1. amorphous In-Ga-Zn-O (In:Ga:Zn = 5:1:6), nearest metal to an H on metal at an O vacancy holding one H (charge -1; with two electrons trapped on metals): HSE06 on r2SCAN geometries (remark: such values missed their lab check; a learned potential made the glass; most sites may ionize in a larger cell; some sites include a lasting rearrangement of the glass; most sites are probably less stable than at charge +1) average magnitude of C_Q(⁶⁷Zn) over 4 such Zn sites 19.4 MHz, min abs(C_Q) of ⁶⁷Zn over 4 sites where the atom is Zn 12.5 MHz, largest absolute ⁶⁷Zn NQCC (C_Q) of 4 sites with Zn in that position 24.9 MHz, 1σ spread in the magnitude of C_Q(⁶⁷Zn) across 4 Zn sites 5.1 MHz
2. a-In-Zn-O (cation ratio In:Zn = 1:5), metal atom (of those within 4 Å) whose 1s level changes most at an O vacancy (charge +2): HSE06 on r2SCAN geometries (remark: such values missed their lab check; a learned potential made the glass; some sites include a lasting rearrangement of the glass) average magnitude of C_Q(⁶⁷Zn) over 7 such Zn sites 41.2 MHz, min abs(C_Q) of ⁶⁷Zn over 7 sites where the atom is Zn 12.3 MHz, largest absolute ⁶⁷Zn NQCC (C_Q) of 7 sites with Zn in that position 59.4 MHz, 1σ spread in the magnitude of C_Q(⁶⁷Zn) across 7 Zn sites 19.7 MHz
3. amorphous InGaZnO4 (cooled at 3 K/ps), nearest metal to an H on metal at an O vacancy holding one H (charge -1; with two electrons trapped on metals): HSE06 on r2SCAN geometries (remark: such values missed their lab check; a learned potential made the glass; some sites may ionize in a larger cell; most sites are probably less stable than at charge +1) average magnitude of C_Q(⁶⁷Zn) over 7 such Zn sites 24.8 MHz, min abs(C_Q) of ⁶⁷Zn over 7 sites where the atom is Zn 14.9 MHz, largest absolute ⁶⁷Zn NQCC (C_Q) of 7 sites with Zn in that position 39.0 MHz, 1σ spread in the magnitude of C_Q(⁶⁷Zn) across 7 Zn sites 9.5 MHz
4. amorphous In-Ga-Zn-O (In:Ga:Zn = 2:1:1), nearest metal to an H on metal at an O vacancy holding one H (charge -1; with two electrons trapped on metals): HSE06 on r2SCAN geometries (remark: such values missed their lab check; a learned potential made the glass; most sites may ionize in a larger cell; some sites include a lasting rearrangement of the glass; most sites are probably less stable than at charge +1) average magnitude of C_Q(⁶⁷Zn) over 6 such Zn sites 17.1 MHz, min abs(C_Q) of ⁶⁷Zn over 6 sites where the atom is Zn 6.7 MHz, largest absolute ⁶⁷Zn NQCC (C_Q) of 6 sites with Zn in that position 25.7 MHz, 1σ spread in the magnitude of C_Q(⁶⁷Zn) across 6 Zn sites 6.3 MHz